First-principles data

r2SCAN gives HfPdZn4 (space group P4/mmm, No. 123) a V/N of 15.2 Å³/atom.